Q: What does PBE+D3(BJ) give for ilmenite-type zinc tin trioxide (remark: doubtful: it includes the strain energy of another functional's geometry)?
A: The formation energy is -1.44 eV atom⁻¹.

Task: estimate the rev-vdW-DF2 result for an atomically thin sheet of NbSSe (space group #186) (1L).
Answer: formation energy -0.95 eV atom⁻¹